bimolecular oxidative-addition reaction between CoCl<sub>2</sub>(g) and CH<sub>3</sub>CH<sub>2</sub>I(g) producing Co(C<sub>2</sub>H<sub>5</sub>)Cl<sub>2</sub>I(g) by ωB97X-D3(BJ) → Hirshfeld charge of Co in the first reactant 0.44 e, C–I interatomic distance for the bond undergoing reaction in the second reactant 2.13 Å, MBO(C–I) for the reacting bond in the second reactant 1.03, Hirshfeld charge q(C) at the reaction centre of the second reactant -0.08 e
non-crystalline Si<sub>2</sub>N<sub>2</sub>O with 1.7 NH<sub>2</sub>, 3.4 OH and 3.4 NH terminations per nm², O atom (in O2; bonded to O; accepting an H bond from N) of reacted O3 (split into O2 (on Si) and H2NO (with NH2 from the slab, with no bond to the surface)), at a coverage of 0.85/nm² by HSE06 ΔSCF on r2SCAN+rVV10 geometries (remark: not checked against measurements; one small patch, and a learned potential made the glass; the surface is metastable, as it has a lower form; other products may be lower; less sure, as electrons probably drifted into a level that the hole pulls down) → O 1s binding energy shift referenced to O bonded to 2 O in the free O<sub>3</sub> molecule -10.61 eV
TiN(001)/monoclinic HfO<sub>2</sub>(010)/TiN(001) capacitor, O atom (bonded to 3 Hf at 2.10 to 2.45 Å and 1 La at 2.29 Å; bonded to the added La; 3.2 Å into the monoclinic HfO2(010) from the electrode's outer plane) at La on Ti's site (1.0 Å outside the electrode's outer plane) in a stack by PBEsol ΔSCF on r2SCAN geometries (remark: atoms' shifts narrowly missed their lab check; one small model of the interface; the stack has a lower, rebuilt form; includes a wider rearrangement of the stack; the shift's zero is unsure by a few tenths of an eV) → O 1s binding energy minus its mean over atoms 3 to 5.5 Å from the metal in monoclinic HfO<sub>2</sub>(010) without the defect -0.49 eV, O 1s binding energy shift due to initial-state effects, taking as reference the mean line 3 to 5.5 Å from the metal in the defect-free monoclinic HfO<sub>2</sub>(010) film -0.36 eV, final-state relaxation contribution to the O 1s binding energy shift relative to the average for atoms 3 to 5.5 Å from the metal in pristine monoclinic HfO<sub>2</sub>(010) -0.13 eV
B3 AlAs, complex of substitutional O on the As site and substitutional Be on the Al site, charge 0, C3v symmetry, local vibrational mode: the 7th highest of 7, 2-fold degenerate, in a phonon gap by r²SCAN (remark: its lab check passed, but had no case like this) → harmonic frequency 246 1/cm, harmonic LVM frequency with the defect's ¹⁶O replaced by ¹⁸O 244 1/cm
diffusion of the interstitial C along the coincidence interface of Al3Sc(111) with N-terminated wurtzite AlN(000-1), lattices matched 4:13 by surface cells, in-plane rotation 13.9°, AlN lattice strained to fit by 3.2% and 3.2% by GGA-PBEsol (remark: the same calculation in r2SCAN missed its lab check; an idealized interface) → E<sub>m</sub> along [10-1] 1.58 eV, E<sub>m</sub> along [-12-1] 1.58 eV, minimum migration barrier over directions, relative to the bulk value -0.32 eV, migration barrier in the easiest direction minus the bulk's, plus the segregation energy -1.49 eV
amorphous In-Zn oxide (In:Zn = 1:5), O atom (bonded to 2 In and 3 Zn at 2.03 to 2.42 Å), defect-free, quenched sample 5 by r²SCAN (remark: such values missed their lab check; a learned potential made the glass) → ¹⁷O quadrupole coupling C_Q (eQV_zz/h) -1.70 MHz, asymmetry η<sub>Q</sub> of the quadrupole coupling tensor 0.72
bixbyite In<sub>2</sub>O<sub>3</sub>, complex of a missing In atom and substitutional Sn on the In site, on In bonded to 6 O at 2.18 Å on average and In bonded to 6 O at 2.19 Å on average, magnetization 2 μB per cell at charge +2 and 1 μB per cell at charge +1 by HISS (remark: such values missed their lab check) → FWHM at 0 K of the luminescence from electron capture by a centre of charge +2 0.50 eV
sphalerite-type CdTe, substitutional Hf on the Cd site, charge state +2 by r²SCAN (remark: such values missed their lab check, which had only other elements) → initial-state Te 3d BE shift vs. the perfect crystal (avg. of 4 atoms, 2.8 Å from defect center) 0.75 eV, initial-state Cd 3d BE shift vs. the perfect crystal (avg. of 11 atoms, 4.7 Å from defect center) 0.58 eV
C dangling bond (backed by three Si, a C adatom over a second-layer C) near the interface of SiO2 on the polar faces of 4H-SiC (model 2), 0.5 Å into the amorphous SiO2 from interface 1, the Si face, (0001), of 4H-SiC against SiO2, total charge 0, reaction: C• + H2 → C-H + H by RPBE (remark: one path at one site in one model; the same calculation in HSE06 missed its lab check) → ΔE<sub>rxn</sub> (separated reactants → separated products) 0.11 eV
α-Al<sub>2</sub>O<sub>3</sub>(0001), initially bare, with O replaced by 2 F at 5.1 per nm², recoil ejection of AlF from the surface, kick away from the surface along its normal, on AlF as a whole incl. bridging ligands, 2 Al-O, 2 Al-F and 1 F-Al anchoring bonds, Al 1.70 Å below the topmost atom, 1.37 nm² cell, 0 K by r²SCAN → mean partial charge from Bader analysis on the aluminum attached to it before momentum transfer 2.52 e, mean partial charge from Bader analysis on the fluorine attached to it before momentum transfer -0.89 e, mean partial charge from Bader analysis on the oxygen attached to it before momentum transfer -1.65 e
Hf<sub>0.75</sub>Zr<sub>0.25</sub>O<sub>2</sub> in the tetragonal P42/nmc structure with Mg replacing 6.25% of the cations, charge-balanced by vacancies on 3.12% of the O sites, zero stress, one Hf<sub>23</sub>Zr<sub>7</sub>Mg<sub>2</sub>O<sub>62</sub> special quasirandom structure (SQS) by HSE (remark: not checked against measurements; the tetragonal cell is distorted, and is tetragonal only on average) → ⟨ε<sub>∞</sub>⟩ 4.37
an extra K atom in amorphous W36Si14N50, relaxed from the largest voids, mean over sites by PBEsol on r2SCAN geometries (remark: not checked against measurements; a learned potential made the glass; the glass settled further at some sites) → formation energy in the K-rich limit (bulk K reference) -0.25 eV
Co(0001) clean surface, reaction SiCl4 → SiCl3* + Cl* (dissociative adsorption), 0.84 nm² surface cell by transition-state theory on RPBE//r2SCAN+rVV10 (remark: r2SCAN+rVV10 missed its lab check on barriers) → log₁₀ of the rate of crossing the barrier from the gas, per free site, in s⁻¹, at p = 1 Torr and T = 100 °C -17.8, log₁₀ of the rate of crossing the barrier from the gas, per free site, in s⁻¹, at p = 1 Torr and T = 200 °C -13.6, log₁₀ of the rate of crossing the barrier from the gas, per free site, in s⁻¹, at p = 1 Torr and T = 300 °C -10.8, log₁₀ of the rate of crossing the barrier from the gas, per free site, in s⁻¹, at p = 1 Torr and T = 400 °C -8.9
monoclinic HfO<sub>2</sub> (P2<sub>1</sub>/c), complex of a missing Hf atom and substitutional S on the O site, charge -1, spin 1/2, on the O site with 3 Hf at a mean 2.08 Å, about C1 symmetry, nucleus: Hf with 6 O at 1.96 to 2.24 Å and 1 S at 2.77 Å, 2.77 Å from the atom with the most spin by r2SCAN on HSE06 geometries (remark: this charge is never the stable one) → ∫(ρ↑ − ρ↓) dV over the atom's Voronoi cell 0.000 electrons
O interstitial in low-density amorphous InGaZnO<sub>4</sub> (4.75 g/cm³), where the defect of charge 0 is a peroxide species, first O coordinated to Zn at 1.92 Å and In at 2.20 Å, second to In at 2.14 and 2.31 Å by HSE (remark: a learned potential made the glass; not checked against measurements, and a related check on crystals missed; a single hole may be bound too weakly; one site in one model; includes a lasting rearrangement of the glass) → (-1/-2) CTL below the CBM 1.36 eV, (-1/-2) CTL above the VBM 1.40 eV
amorphous 1:4:1 indium-gallium-zinc oxide, Zn atom (bonded to 4 O; to 5 O without the defect; 2.24 Å from the defect) at an O vacancy (charge +2; the missing O was bonded to 1 In, 1 Ga and 1 Zn; nearest metals Zn at 2.2 Å, In at 2.4 Å, Ga at 2.7 Å, Ga at 3.2 Å and Ga at 3.8 Å) by HSE06 on r2SCAN geometries (remark: such values missed their lab check; a learned potential made the glass) → C_Q(⁶⁷Zn) -11.0 MHz
extra Ni atom in organosilicate glass (SiCOH), CH<sub>2</sub> bridge fraction 25%, in charge state +2, E<sub>F</sub> = (E<sub>VBM</sub> + E<sub>CBM</sub>)/2, averaged over the most favourable site per cell by HSE06 on r2SCAN geometries (remark: not checked against measurements; the glass is a bond-switching model) → insertion energy relative to an isolated Ni atom 0.73 eV
β-Si<sub>3</sub>N<sub>4</sub>, complex of substitutional P on the Si site and substitutional P on the Si site, net spin moment: 0 μB for charge 0, 1 μB for charge -1 by DD-r2SCAN (remark: it has rearranged away from the named sites; one charge is never the lowest (negative U); from an extrapolated curve; such values missed their lab check) → reorganisation energy λ for q = -1, starting at the q = 0 equilibrium geometry 1.81 eV, Huang-Rhys parameter for charge state -1, from the relaxed geometry of charge state 0 44
tetragonal rutile SnO<sub>2</sub>, substitutional In on the Sn site, net spin moment: 1 μB for charge 0, 0 μB for charge -1 by HISS (remark: such values missed their lab check) → reorganisation energy λ for q = 0, starting at the q = -1 equilibrium geometry 1.34 eV, Huang-Rhys parameter for charge state 0, from the relaxed geometry of charge state -1 43, effective harmonic phonon energy of the q = 0 potential energy curve in the 0/-1 configuration coordinate diagram 27 meV, reorganisation energy λ for q = -1, starting at the q = 0 equilibrium geometry 1.43 eV, Huang-Rhys parameter for charge state -1, from the relaxed geometry of charge state 0 42, effective harmonic phonon energy of the q = -1 potential energy curve in the 0/-1 configuration coordinate diagram 30 meV
Al(N(CH<sub>3</sub>)<sub>2</sub>)2(EtCp)* → Al(N(CH<sub>3</sub>)<sub>2</sub>)2* + EtCp* on Al/Ru-terminated RuAl(110) by rev-vdW-DF2 (remark: this method missed its lab check; an adsorbate's ring lies on the surface, and has nearly left its metal) → activation barrier relative to the adsorbed reactant 0.77 eV
orthorhombic Sb<sub>2</sub>Se<sub>3</sub>, substitutional Sn on the Se site, 4c Wyckoff site, 3 Sb neighbors, mean distance 2.87 Å by r2SCAN+rVV10 → minimum Sn–Sb interatomic distance in charge state -2 2.87 Å, magnitude of the Sn displacement from its lattice site for defect charge -2 0.26 Å
the reaction Ru(tmm)(CO)3* → Ru(tmm)(CO)2* + CO* on Ru(10-15) precovered with 8.9 NH per nm², 1.69 nm² cell, tmm: trimethylenemethane by optB88-vdW//rev-vdW-DF2 (remark: the same calculation in rev-vdW-DF2 missed its lab check on clean surfaces' barriers) → activation barrier relative to the adsorbed reactant 0.19 eV, apparent activation energy relative to the gas-phase reactant -1.65 eV
gas-phase dissociation Cr(CO)4(SMe2) → Cr(CO)4 + Me2S by PBE0-D3(BJ)//ωB97X-D3(BJ) (remark: not checked against measurements) → bond dissociation energy D_0 1.57 eV
BN (F-43m), complex of substitutional Si on the B site and substitutional Mg on the B site, charge state 0 by r²SCAN (remark: such values missed their lab check, which had only other elements) → B 1s binding energy shift relative to defect-free bulk in the initial-state approximation (single atom 2.9 Å from the defect centre) -0.16 eV, initial-state chemical shift of the boron 1s binding energy with respect to the defect-free host, averaged over 2 atoms 3.4 Å from the defect centre (3rd of 3 environments at that distance in descending order of value) -0.26 eV, B 1s binding-energy shift from the defect-free crystal in the initial-state approximation (average of 2 atoms 3.4 Å from the defect center, 2nd highest shift of 3 distinct groups at that distance) -0.19 eV, initial-state B 1s core-level binding energy shift relative to pristine bulk, averaged over 2 atoms at 3.4 Å from the defect center (highest value among 3 inequivalent site types at that distance) 0.39 eV, B 1s binding energy shift relative to defect-free bulk in the initial-state approximation (single atom 3.8 Å from the defect centre) -0.25 eV, B 1s binding energy shift relative to defect-free bulk in the initial-state approximation (single atom 3.9 Å from the defect centre) 0.30 eV